Simulation summary

With PET-OMat-S+D3(BJ) (machine-learned potential), we obtain for InGaTe2 (P3m1) (+1.2% biaxial strain in the (0001) plane) a lowest optical phonon at the zone centre (negative if imaginary) of 19.97 cm⁻¹.
With DFT-PBEsol, we obtain for YCu3Ge (P4mm) (on the lattice of YPt3Ge) a density of states within about 0.2 eV of the Fermi level of 0.624 states/eV per atom, a Drude plasma energy (mean over directions) of 4.754 eV, a Drude plasma energy (in the basal plane) of 4.732 eV, a Drude plasma energy (along c) of 4.798 eV, a resistivity times mean free path, ρλ (mean over directions) of 10.92 10⁻¹⁶ Ω m² and a resistivity times mean free path, ρλ (in the basal plane) of 10.58 10⁻¹⁶ Ω m².
With DFT (LDA), we obtain for Na2CaGeCl6 (R3) a calculated band gap of 3.91 eV.
Calculations on KHCl2 (R-3m, #166) with WC yield a mean electron effective mass of 0.51 electron masses.
Calculations on CoPt8 (I4/mmm, #139) (at 5 gigapascals) with DFT-HSE06 yield a density of states within about 0.2 eV of the Fermi level of 0.597 states/eV per atom, a spin polarisation near the Fermi level of -0.15 % and a largest spin moment on one atom of 2.505 μB.
With DFT-r2SCAN, we obtain for Ti4V2CN5 (P3m1, #156) a formation energy of -1.43 eV per atom.
Calculations on CoAuAg2 (R3m, #160) with DFT-r2SCAN yield a density of states within about 0.2 eV of the Fermi level of 0.468 states/eV per atom, a mean Fermi velocity of 6.109 10⁵ m/s, a spin polarisation near the Fermi level of -43.87 % and a largest spin moment on one atom of 2.130 μB.
With DFT-r2SCAN, we obtain for HgGa4P4Se (R3m, #160) a density of 5.226 g/cm³, a mean distance to the nearest neighbour of 2.380 Å, a lattice constant a of 3.904 Å, a lattice constant c of 49.27 Å and a mean distance from the P site to its 4 nearest neighbours of 2.380 Å.
With DFT-PBEsol, we obtain for Cs2ThBr3Cl2I (Fmm2, #42) (remark: doubtful: the cell and its end members may not have kept one structure) an energy of mixing from Cs2ThBr5I and Cs2ThCl5I in the I4mm structure of -0.141 meV/atom.
With DFT (LDA), we obtain for NbWSSe3 (P3m1, #156) (remark: doubtful: it includes the strain energy of another functional's geometry) a formation energy of -0.83 eV per atom.
Calculations on BaSr4Ca (P4/mmm, #123) with DFT-PBEsol yield a volume of 50.7 Å³ per atom.
With DFT-r2SCAN, we obtain for Au2MgSiTe4 (I-4) (remark: without LO-TO splitting) a highest zone-center phonon frequency of 329 cm⁻¹.